Simulation summary

oxygen-vacancy–fluorine complex near the amorphous SiO2/amorphous InGaZnO4 interface (model no. 2) (distance from interface 1 into the amorphous SiO2: 1.7 Å) was studied in r2SCAN (remark: one site in one model; includes a wider rearrangement of the stack; a nearby site is lower; a lower state of another sort isn't counted; not checked against measurements), where its reaction energy of passivation with F2 as the atomic reservoir, E_F at midgap of amorphous InGaZnO4 (negative if exothermic) equals -4.87 eV and its reaction energy for passivating the defect with HF and liberating 1/2 H2, Fermi level at the middle of the amorphous InGaZnO4 band gap (exothermic negative) equals -2.05 eV.